Calculated properties

- FeCrO3 [R3c], ε_biax = +2% in the (0001) plane, all other strains zero: PBE mean distance to the nearest neighbour 1.976 Å, shortest distance from Fe to its first shell of neighbours 1.975 Å, longest distance from Fe to its first shell of neighbours 2.183 Å